Simulation summary

Within rev-vdW-DF2, Sn8TeS7 (space group Cm) is found to have a formation energy per atom of -0.54 eV/atom.